Simulation summary

Formula & Theory & Remark & Result & measured \\
\hline
MgSb$_2$O$_6$(100) (P4$_2$/mnm) contacted by NbRu(101) (P4/mmm) & r2SCAN+rVV10 with HSE06 band edges & this method failed a lab check: a barrier's change between two metals on one substrate & n-type SBH -0.23 eV; p-type SBH 3.51 eV & - \\
film of Co$_2$B(101) (I4/mcm) on Mn$_2$Au(103) (I4/mmm) & r2SCAN+rVV10 & - & work of separation (WoS) 3.53 J/m2; d$_{min}$ (film–substrate) 2.26 Å; CPD 0.02 eV & - \\
CrB on 3C-SiC(110) & r2SCAN meta-GGA & - & interface energy per unit area 2.78 J/m2 & - \\
film of Ta(100) (Im$\bar{3}$m) on ZrO$_2$(001) (P4$_2$/nmc) & r2SCAN+rVV10 & this method failed a lab check: work of separation & work of separation (WoS) 2.49 J/m2 & - \\
film of VH$_2$(111) (Fm$\bar{3}$m) on ZrS$_2$(0001) (P$\bar{3}$m1) & r2SCAN+rVV10 & - & d$_{min}$ (film–substrate) 2.32 Å; interfacial dipole energy -0.96 eV & - \\
film of YB$_2$(11$\bar{2}$0) (P6/mmm) on Cu$_2$CdGeSe$_4$(001) (I$\bar{4}$2m) & r2SCAN+rVV10 & this method failed a lab check: work of separation & work of separation (WoS) 2.01 J/m2 & - \\
HgCdTe$_2$(001) (P$\bar{4}$m2) [zincblende (100)]/GeTe(100) (Fm$\bar{3}$m) & r2SCAN+rVV10 with HSE06 band edges & - & VBM of HgCdTe$_2$ relative to GeTe -0.72 eV; CBM of HgCdTe$_2$ relative to GeTe -0.57 eV & - \\
I-42d ZnSnAs2(110) on F-43m CuBr(110) & r2SCAN+rVV10 & - & interfacial separation energy per unit area 0.85 J/m2; closest approach of atoms across the junction 2.28 Å; dipole at the interface -0.19 eV & - \\
Zr$_5$Pb$_3$ on AlGaN$_2$(0001) & r2SCAN meta-GGA & - & interface energy per unit area 1.00 J/m2 & - \\
interface of Cd$_{0.4375}$Zn$_{0.5625}$S with Zn$_{0.5}$Hg$_{0.5}$S, pseudomorphic on GaAs(001) & HSE06 + SOC & - & CBM of Zn0.5Hg0.5S relative to Cd0.4375Zn0.5625S -0.760 eV; VBM of Cd0.4375Zn0.5625S relative to Zn0.5Hg0.5S -0.259 eV; calculated band gap E$_g$ of Cd0.4375Zn0.5625S 2.596 eV; calculated band gap E$_g$ of Zn0.5Hg0.5S 1.577 eV & - \\
film of Sr$_2$Sn(001) (Pnma) on Ba$_3$As$_2$O$_8$(01$\bar{1}$2) (R$\bar{3}$m) & r2SCAN+rVV10 & - & work of separation (WoS) 0.79 J/m2; d$_{min}$ (film–substrate) 2.45 Å; interfacial dipole energy 1.03 eV & - \\
3C-SiC(001)/amorphous SiO$_2$ interface & r2SCAN with HSE06 band edges & a learned potential made the glass; this method missed its lab check & valence-band offset ΔE$_v$ (barrier for holes) 1.68 eV; internal photoemission threshold 4.88 eV & the interface of SiO2 with SiC (3C): valence band offset = 2.9 eV (SiC's edge is the higher) \\
Gd$_3$Si$_5$ on 4H-SiC(000$\bar{1}$) & r2SCAN meta-GGA & - & interface energy per unit area 1.67 J/m2 & - \\
crystalline Ag on top of amorphous ZrO$_2$ & r2SCAN meta-GGA & a learned potential made the glass & vacuum work function of the electrode cleaved from the insulator 4.498 eV; unrelaxed W$_{ad}$ 0.423 J/m2 & - \\
InPS$_4$(100) (I$\bar{4}$)/CaCl$_2$(110) (Pnnm) & r2SCAN+rVV10 with HSE06 band edges & - & VBM of InPS$_4$ relative to CaCl$_2$ 1.64 eV; CBM of InPS$_4$ relative to CaCl$_2$ -1.94 eV & - \\
Re on InAlP$_2$(001) & r2SCAN with HSE06 band edges & this method failed a lab check: a barrier's change between two contacts on one III–V crystal; this method failed a lab check: a barrier's change between two nitrides or other such compounds on Si or Ge & n-type SBH 1.02 eV; p-type SBH 1.21 eV & - \\